Calculated properties

- a-Si:H with 10 at.% H (H₁₂Si₁₀₈ model), reaction Si-Si + CH3OH → Si-OCH3 + H-Si of one molecule with one Si-Si bond, scission of a representative 2.38 Å Si–Si bond, attacked end attached to 4 Si, leaving end to 4 Si at 96°, 110° and 131° relative to the scissile bond: PBE0-D3(BJ) on r2SCAN+rVV10 geometries (remark: a learned potential made the glass) calculated gap of the cell at Γ (before the molecule comes) 2.23 eV, calculated gap of the cell at Γ (with the molecule beside it, before it reacts) 2.24 eV
- second transition state in the aqueous cleavage of the Si-C bond of SiF3-CH2NH2 (a cluster model of a low-k film, as made or after a plasma) by acid hydrolysis with H3O⁺, 3 further explicit waters, etchant at 1 mol/L, associative path; at this point: Si-C breaks and H transfer: B3LYP-D4/C-PCM Si-C distance (bond to the leaving group) 2.315 Å, magnitude of the imaginary frequency 1476 cm-1
- Lu-substituted Pbca Hf₀.₅Zr₀.₅O₂ (antipolar orthorhombic), Lu/(all cations) = 6.25%, compensating O vacancy site fraction = 1.56%, lattice-matched to the polar phase's (111) plane under -2% biaxial strain, own minimum-energy orientation, cation disorder from a single Hf₁₅Zr₁₅Lu₂O₆₃ SQS: LDA (remark: not checked against measurements) shortest edge of the pseudocubic cell 4.944 Å, middle edge of the pseudocubic cell 5.007 Å, longest edge of the pseudocubic cell 5.159 Å
- β-Si3N4(0001) with 6.0 NH2 and 6.0 NH per nm², etch step (*N)2(*NH)Si(OCH3) + HCl(g) → (*N)2(*NH)SiCl + CH3OH(g) (HCl replacing OCH3), 1.50 nm² cell: transition-state theory on HSE06-D3(BJ)//r2SCAN+rVV10 with a ωB97M-V cluster correction (remark: r2SCAN+rVV10 missed its lab check on barriers; a higher saddle may lie on the way; a proton is already shared or passed in the adsorbed state; the saddle may be that of another motion) log10 of the rate constant of crossing the barrier in s⁻¹ (from the adsorbed state, 25 °C) -26.9, log10 of the rate constant of crossing the barrier in s⁻¹ (from the adsorbed state, 250 °C) -9.5, log10 of the rate constant of crossing the barrier in s⁻¹ (from the adsorbed state, 600 °C) -0.1
- ordered Mg₀.₂₅Zn₀.₇₅Se (P4̄3m), As_Zn, ordered alloy: DD-RSH-CAM zero phonon line (hole capture at charge 0) 2.14 eV, relaxation energy (hole capture at charge 0) 1.02 eV, mean phonon energy (hole capture at charge 0) 16 meV, lower bound on the Huang Rhys factor (hole capture at charge 0) 62.7, classical barrier to nonradiative capture (hole capture at charge 0) 0.31 eV, emission peak if radiative (hole capture at charge 0) 1.13 eV
- amorphous oxide with a metal composition of In:Ga:Zn = 3:2:1, O atom (bonded to 3 In and 1 Ga; 3.03 Å from the defect) at an O vacancy (charge 0; the missing O was bonded to 3 In and 1 Ga; nearest metals In at 1.9 Å, In at 2.1 Å, In at 2.4 Å, Ga at 2.4 Å and Ga at 3.7 Å): r2SCAN (remark: not checked against measurements; a learned potential made the glass; it may ionize in a larger cell; with the core hole its sign may differ) initial-state O 1s binding-energy shift (relative to its element's mean in the defect-free film) 0.12 eV, initial-state O 1s binding-energy shift (relative to the same atom without the defect) -0.05 eV
- interstitial H in amorphous In2O3 (in cells of 150 atoms), N = 150 atoms, sample 6, EF − E_CBM = 0, with respect to ½H₂: HISS (remark: a learned potential made the glass; not checked against measurements) formation energy at the most stable site (charge +1) -1.54 eV, formation energy at the most stable site (charge -1, counting only the hydride at -1) 0.40 eV, formation energy at the most stable site (charge -1, as a hydroxyl beside two trapped electrons) -0.11 eV
- amorphous oxide with a metal composition of In:Ga:Zn = 1:4:1, In atom (bonded to 6 O; 3.63 Å from the defect) at an O vacancy holding one H (charge -1; as H on metal; the missing O was bonded to 1 In and 2 Ga; nearest metals Ga at 1.8 Å, Ga at 2.0 Å, In at 2.5 Å, Zn at 3.3 Å and Ga at 3.4 Å): HSE06 on r2SCAN geometries (remark: such values missed their lab check, which had only other elements; a learned potential made the glass; it may ionize in a larger cell; metals trap two of the electrons, and in HSE06 such forms are almost never as stable as charge +1) quadrupole coupling C_Q of ¹¹⁵In 164 MHz
- interstitial hydrogen near the interface between amorphous La₂O₃ and the underlying amorphous SiO₂, distance to interface 1 = 3.1 Å, in a-La₂O₃, local coordination 1 La + 1 O at q = +1, 3 La at q = -1: r2SCAN (remark: one site in one model; the same calculation in HSE06 missed its lab check) transition level above valence band of amorphous La2O3 (+1/-1) 2.57 eV
- CH3 adsorbed on Ir(111) precovered with 9.7 O per nm², 1.03 nm² cell: rev-vdW-DF2 (remark: the layer rearranges into a higher form than its reference, and a lower one may exist; the search may have missed a lower arrangement of the layer) net Bader charge on the adsorbate -0.03 e, work function change on adsorption -0.17 eV, highest harmonic wavenumber of the adsorbate 3046 cm-1
- reaction of Sn(OH)₃-OGa(OH)₂(H₂O) with HCl in water breaking the Sn-O bond (cluster model of an In, Ga, Zn or Sn oxide such as IGZO or ITO), 3 additional explicit water molecules, 1 M preassociated etchant, incoming ligand binds to the metal first: ωB97M-V/SMD//B3LYP-D4 (remark: this method missed its lab check; includes the metal's uptake of water; the metal may hold too few waters; forms with a further bridge, which can be much lower, were left out) electronic energy of the first transition state relative to the separated reactants (Sn-Cl forms) -138.2 kJ/mol, electronic energy of the intermediate relative to the separated reactants (with the bond whole and a new group other than water on the metal) -192.2 kJ/mol, electronic energy of the second transition state relative to the separated reactants (Sn-O breaks) -141.2 kJ/mol
- wurtzite GaN (P6₃mc), Mn_Ga–Fᵢ, charge -1, spin 2, about Cs symmetry, nucleus: Ga with 4 N at 1.94 to 1.96 Å, 3.2 Å from the atom with the most spin: r2SCAN on HSE06 geometries (remark: the isotropic part lacks core polarization; in a test radical the isotropic part was over 25% off the all-electron value) isotropic ⁶⁹Ga hyperfine coupling a 20.6 MHz, axial ⁶⁹Ga hyperfine coupling b (A∥ = a + 2b) 1.23 MHz
- amorphous oxide of In and Ga in the atomic ratio 3:1, 108 O atoms, quenched, defect-free, sample ID 8: r2SCAN with semicore states (remark: such values missed their lab check; a learned potential made the glass) mean size of the quadrupole coupling C_Q of ¹⁷O (over all) 3.33 MHz, mean size of the quadrupole coupling C_Q of ¹⁷O (over the 44 bonded to 3 metals) 4.68 MHz, mean size of the quadrupole coupling C_Q of ¹⁷O (over the 63 bonded to 4 metals) 2.36 MHz
- Si on Hf's site near the interface of monoclinic HfO2(001) on amorphous SiO2, interface 2, 0.4 Å deep in monoclinic HfO₂, 7 bonds to O: HISS (remark: one site in one model; a metastable level in HSE06; includes a wider rearrangement of the stack; not converged with the cell's size; the same calculation in HSE06 missed its lab check) transition level above valence band of monoclinic HfO2 (-1/-2) 5.89 eV
- OH-terminated amorphous HfO₂ (6.7 OH nm⁻²), surface Hf atom (bonded to 6 O, and to Cl of the adsorbate; 3.0 Å below the adsorbate-free surface's top heavy atom) beside intact adsorbed AlMeCl2, adsorbate coverage of 0.84 per nm²: r2SCAN ΔSCF on r2SCAN+rVV10 geometries (remark: its lab check passed, but had no case like this; one small patch, and a learned potential made the glass; partly dissociated, with a bond stretched by over 18%; less sure for a transition metal in a compound) core-level Hf 4f7/2 binding-energy shift (relative to the substrate's own line) 0.50 eV, initial-state part of the Hf 4f7/2 shift (relative to the substrate's own line) 0.44 eV, final-state (screening) part of the Hf 4f7/2 shift (relative to the substrate's own line) 0.06 eV
- reaction of HCl with the titanium silicate model compound TiF₃-OSi(OH)₃ to break the Ti–O bond under aqueous conditions, 3 additional explicit water molecules, 1 M preassociated etchant, incoming ligand binds to the metal first: ωB97M-V/C-PCM//B3LYP-D4 (remark: this method missed its lab check; the change with temperature is unreliable; rough, as its top isn't a saddle; the metal has fewer neighbors than in many solids, so may react far more easily than its film; the metal may hold too few waters; ωB97M-V's barriers on metals are below measured ones; forms with a further bridge, which can be much lower, were left out) log10 of the Eyring rate per bond in s⁻¹ (80 °C, 1 mol/L of preassociated etchant) 5.7
- fluorinated bixbyite Y2O3(111), with 3.1 F per nm², reaction YH* + 2 F* → Y vacancy + YHF2(g) at a top Y atom (originally bonded to 3 O and 3 F), 1.94 nm² cell: ωB97M-V//r2SCAN+rVV10 (remark: not checked against measurements) desorption energy of the etch product 8.92 eV
- amorphous oxide of Ga and Zn in the atomic ratio 5:1, O atom (bonded to 3 Ga at 1.85 to 2.07 Å), quenched, defect-free, sample ID 6: r2SCAN with semicore states (remark: such values missed their lab check; a learned potential made the glass) quadrupole coupling C_Q of ¹⁷O 5.13 MHz
- Ti₂N (P4₂/mnm), interstitial bromine (Brᵢ) diffusion: r2SCAN (remark: not checked against measurements; the small cell strains the saddle, raising its energy) migration barrier for diffusion in three dimensions (without zero-point energy) 2.36 eV, migration barrier for diffusion in three dimensions (with zero-point energy) 2.35 eV
- Ru (P6₃/mmc), ordered alloy formed by replacing 1 out of every 16 Ru atoms with Sb, P6̄m2 Ru₁₅Sb cell, zero net charge, [0001] tensile loading, transverse and shear stresses relaxed: r2SCAN (remark: run without spin, though a magnetic state lies lower at the highest stress) strain energy (at 1% tensile strain) 2.0 meV/atom, strain energy (at 2.5% tensile strain) 12.5 meV/atom, strain energy (at 5% tensile strain) 47.5 meV/atom, strain energy (at 7.5% tensile strain) 100.1 meV/atom, strain energy (at 8.8% tensile strain) 131.4 meV/atom, strain energy (at 10% tensile strain) 165.1 meV/atom
- dissociation of adsorbed CH₃C(C)NH₂ into adsorbed CH₂C(C)NH₂ and H on the Co/Si-terminated CoSi₂(110) surface: rev-vdW-DF2 (remark: not checked against measurements) reaction energy (each species adsorbed separately) 0.34 eV
- rutile SnO₂ (P4₂/mnm), Ta_Sn–Zn_Sn, charge +1, spin 1, about C1 symmetry, nucleus: Sn with 6 O at 2.02 to 2.21 Å, 3.69 Å from the atom with the most spin: PBEsol on HSE06 geometries (remark: not a gapped ground state in this method) net spin on the atom (in its Voronoi cell) -0.006 electrons
- amorphous oxide with a metal composition of In:Ga:Zn = 2:1:3, O atom (of a hydroxyl; neighbours Zn at 1.97 Å (which has 4 O), Zn at 1.97 Å (4 O), Zn at 2.10 Å (4 O); H at 0.986 Å; 0.99 Å from the defect) at interstitial H (charge +1; as a hydroxyl; nearest metals Zn at 2.4 Å, Zn at 2.5 Å, Zn at 2.6 Å, Ga at 2.9 Å and Zn at 3.2 Å), broadening = 1 eV, energy calibrated to expt. ZnO peak: LAK with a full core hole on r2SCAN geometries (remark: not checked against measurements; a learned potential made the glass; includes a lasting rearrangement of the glass) peak cross-section of the O K-edge absorption (the only peak) 1.61 Mb
- low-density amorphous InGaZnO₄ (4.75 g/cm³), O atom (neighbours Ga at 1.91 Å (which has 4 O), Zn at 2.02 Å (4 O), In at 2.18 Å (4 O), In at 2.21 Å (5 O); 3.13 Å from the defect) at an O vacancy with one H 3.1 Å away (charge 0; as H on metal; the missing O was bonded to 1 In, 1 Ga and 1 Zn; the metals nearest to the vacant site are In at 1.7 Å, Zn at 2.2 Å, Zn at 3.2 Å, In at 3.4 Å and Ga at 3.4 Å): LAK on r2SCAN geometries (remark: a learned potential made the glass; this form is never the stable one in HSE06) net s spin on the atom (in its PAW sphere) 0.007 electrons, net p spin on the atom (in its PAW sphere) 0.059 electrons
- additional titanium atom in the amorphous LaAlO₃ matrix, most stable site in each amorphous cell, cell-averaged: HSE06 on r2SCAN geometries (remark: not checked against measurements; a learned potential made the glass; charge or spin leaves the guest in some cells) transition level above valence band (+2/+1) 4.26 eV, transition level above valence band (+1/0) 4.93 eV
- hydroxylated anatase TiO₂(001) slab with 4.7 terminally bound OH per nm² of surface, adsorbed product of the step (O)2TiCl2* + H2O → (O)2TiCl(OH)* + HCl (earlier: TiCl4 binds at O-H and loses Cl as HCl, then the grafted group loses Cl as HCl to another O-H), adsorbate coverage of 0.78 per nm²: r2SCAN on r2SCAN+rVV10 geometries (remark: the real surface's full reconstruction is left out; the product may have lower forms) shift of the vacuum level by the adsorbate (relative to the adsorbate-free surface) 0.27 eV
- amorphous oxide of Ga and Zn in the atomic ratio 1:2, O atom (bonded to 2 Ga and 1 Zn at 1.81 to 2.08 Å), quenched, defect-free, sample ID 7: LAK on r2SCAN geometries (remark: such values missed their lab check; a learned potential made the glass; the sign means little, as η is near 1) quadrupole coupling C_Q of ¹⁷O -4.45 MHz
- single Mo adatom at a triangular-microfacet step edge (B step) on the (111) face of Ag: transition-state theory on PBEsol with r2SCAN+rVV10's prefactor (remark: the same calculation in r2SCAN+rVV10 missed its lab check on barriers; the adatom is metastable, as it's lower once it enters or rearranges the surface; the prefactor is assumed, and may be tenfold off; only a scale, as the barrier is under 3 kT) rate per path of descending the step by exchange (100 °C) 9.9e+10 s⁻¹, rate per path of descending the step by exchange (250 °C) 2e+11 s⁻¹, rate per path of descending the step by exchange (400 °C) 2.9e+11 s⁻¹
- amorphous In-Ga oxide (In:Ga = 1:2), O atom (bonded to 1 In and 3 Ga; 2.51 Å from the defect) at an O vacancy (charge +2; the missing O was bonded to 2 In and 2 Ga; nearest metals In at 2.0 Å, Ga at 2.3 Å, Ga at 2.4 Å, In at 2.5 Å and In at 3.5 Å): LAK on r2SCAN geometries (remark: such values missed their lab check; a learned potential made the glass) quadrupole coupling C_Q of ¹⁷O -2.10 MHz
- diamond-cubic Ge, S_Ge–V_Ge, at the measured lattice, charge -1, spin 1/2, about Cs symmetry, nucleus: Ge with 4 Ge at 2.45 to 2.51 Å, 4.44 Å from the atom with the most spin, mean of 2 alike: HSE06 (remark: probably depends on the cell's size; sensitive to the k-mesh) net spin on the atom (in its Voronoi cell) 0.014 electrons, net s spin on the atom (in its PAW sphere) 0.002 electrons, net p spin on the atom (in its PAW sphere) 0.007 electrons
- H-saturated Si(100)-2×1 (two H per dimer, one on each Si), band of the skeletal bend at Si bonded to C, two O and Si (mixed with the skeletal bend at Si bonded to four Si; the higher in wavenumber of 2 such; one mode per cell) at the reacting site after the step Si-H* + Si(nPr)(OMe)3 → Si-Si(nPr)(OMe)2* + MeOH, 1.2 nm² supercell: rev-vdW-DF2 (remark: not checked against measurements; the product may have lower forms) infrared intensity (per cell, field normal to the surface) 1.6 km/mol
- additional iridium atom in the amorphous MgAl₂O₄ matrix, net charge +1, mean of the cells: PBEsol on r2SCAN geometries (remark: not checked against measurements; a learned potential made the glass; a lower path may be missing) barrier to migrate 10 Å from its lowest site 2.62 eV